Calculated properties

| formula | case | functional | remark | nearest-neighbor distance from the molecule's Ru to inhibitor H [Å] | z(Ru, precursor) − z(top heavy atom, undisturbed layer) [Å] | Bader charge of the adsorbate [e] |
|---|---|---|---|---|---|---|
| bare TiN(100) | (2,4-dimethylpentadienyl)(ethylcyclopentadienyl)ruthenium adsorbed on a full inhibitor layer of aniline (bound by aniline → C6H6N* + ½ H2; 4.5 per nm²), less one molecule per cell,, 1.78 nm² cell | r2SCAN+rVV10 | its electronic state is in doubt | 3.07 | 2.3 | 0.00 |
| OH-terminated amorphous Al2O3 (7.2 OH nm⁻²) | bis(ethylcyclopentadienyl)ruthenium adsorbed on a full inhibitor layer of butylphosphonic acid (bound by BuPO3H2 + OH* → PC4H10O3* + H2O; 5.4 per nm²), simulation cell cross-section 1.11 nm² | r2SCAN+rVV10 | one patch of a glass that a learned potential made; the reference layer relaxed to a lower form; the slab has a lower form | 3.03 | 0.6 | 0.02 |